pyrite platinum pernitride, under biaxial strain of +1.6% in the (001) plane by r2SCAN => calculated density 12.87 g/cm^3, ⟨dNN⟩ 1.639 Å, minimum first-shell coordination distance d_min of N 1.417 Å, longest N–neighbour distance in the first coordination sphere 1.417 Å, ε⊥ (normal to the (001) plane) -0.383 %
PtVS3Te (space group #156) by r2SCAN+rVV10 => calculated density 6.193 g/cm^3, ⟨dNN⟩ 2.436 Å, unit-cell parameter a 3.510 Å, unit-cell edge length c 11.80 Å, mean V-site bond distance (CN = 3) 2.346 Å
TiNbSi4 (space group #38) by r2SCAN => calculated density 4.825 g/cm^3, ⟨dNN⟩ 2.505 Å, unit-cell parameter a 3.583 Å, lattice parameter b 3.534 Å, unit-cell edge length c 13.76 Å, mean Nb-site bond distance (CN = 10) 2.712 Å
Ca2SrSiCl2 (space group #71) by r2SCAN+rVV10 => calculated density 2.682 g/cm^3, ⟨dNN⟩ 2.947 Å, unit-cell parameter a 4.269 Å, lattice parameter b 6.021 Å, unit-cell edge length c 12.85 Å, mean Ca-site bond distance (CN = 2) 2.864 Å
AgCd2GaSe3S (space group Cm) by r2SCAN => calculated density 5.374 g/cm^3, ⟨dNN⟩ 2.438 Å, unit-cell parameter a 8.505 Å, lattice parameter b 8.515 Å, unit-cell edge length c 7.097 Å, angle between the a and c axes of the conventional cell 126.2 °
lithium aluminum selenide (LiAlSe2) (space group #122) by r2SCAN => calculated density 3.434 g/cm^3, ⟨dNN⟩ 2.436 Å, unit-cell parameter a 5.870 Å, unit-cell edge length c 10.77 Å, mean Al-site bond distance (CN = 4) 2.395 Å
Ag2SrS2 (space group #164) by r2SCAN => calculated density 5.471 g/cm^3, ⟨dNN⟩ 2.724 Å, unit-cell parameter a 4.283 Å, unit-cell edge length c 7.020 Å, mean Sr-site bond distance (CN = 6) 2.993 Å
Zr3TiSeTe7 (space group #6) by r2SCAN+D3(BJ) => calculated density 6.133 g/cm^3, ⟨dNN⟩ 2.798 Å, unit-cell parameter a 6.763 Å, lattice parameter b 3.908 Å, unit-cell edge length c 13.25 Å, angle between the a and c axes of the conventional cell 90.22 °